{"compound": "Cs4CoSe2I2", "space_group": "Immm", "method": "r²SCAN+rVV10", "E_form [eV atom⁻¹]": -1.3}
{"compound": "ScMgRuH6", "space_group": "F-43m", "method": "r2SCAN meta-GGA", "E_form [eV atom⁻¹]": -0.4}
{"compound": "CsNaBa2I4", "space_group": "P21/c", "method": "r²SCAN+rVV10", "E_form [eV atom⁻¹]": -1.6}
{"compound": "LiScGe", "space_group": "P-62m", "method": "r2SCAN meta-GGA", "E_form [eV atom⁻¹]": -0.7}
{"compound": "Sr2Pt2Cd", "space_group": "Immm", "method": "r2SCAN meta-GGA", "E_form [eV atom⁻¹]": -0.8}
{"compound": "TlCl2", "space_group": "P42/mnm", "method": "r2SCAN meta-GGA", "E_form [eV atom⁻¹]": -0.9}
{"compound": "Tl2ZnSnSe4", "space_group": "I-42m", "method": "HSEsol", "E_form [eV atom⁻¹]": -0.5}
{"compound": "BaOsN2", "space_group": "I-42d", "system": "no spin", "method": "r2SCAN meta-GGA", "E_form [eV atom⁻¹]": -0.2}